Compound & System & Method & Remark & Net s spin on the atom (in its PAW sphere) [electrons] & Net p spin on the atom (in its PAW sphere) [electrons] \\
\hline
amorphous InGaZnO4 of low density (5.24 g/cm³) & O atom (neighbours Zn at 1.97 Å (which has 4 O), Zn at 1.98 Å (4 O), In at 2.15 Å (5 O), In at 2.22 Å (6 O); 2.53 Å from the defect) at an O vacancy (charge +1; the missing O was bonded to 2 In and 1 Zn; nearest metals In at 2.0 Å, In at 2.0 Å, Zn at 2.2 Å, Zn at 3.1 Å and Ga at 3.1 Å) & r2SCAN meta-GGA & a learned potential made the glass; this form is never the stable one in HSE06 & 0.007 & 0.056 \\